Computed values

KGdS2 (R-3m), (11-20) surface, 8.1 Å film
functional: PBEsol+U
largest spin moment on one atom: 6.884 μB

Cu2RuBr6 (R-3)
functional: PBEsol+SOC
largest spin moment on one atom: 0.741 μB
largest orbital moment on one atom, in size: 0.112 μB

HfCrFeAl (F-43m)
functional: r²SCAN
largest spin moment on one atom: 3.406 μB
Poisson's ratio (Hill average): 0.197
longitudinal speed of sound in a polycrystal: 5.505 km/s
transverse speed of sound in a polycrystal: 3.382 km/s
elastic Debye temperature: 454.3 K

K2CuVS4 (Fddd), (100) surface, 4.0 Å film
functional: r2SCAN+rVV10
largest spin moment on one atom: 2.283 μB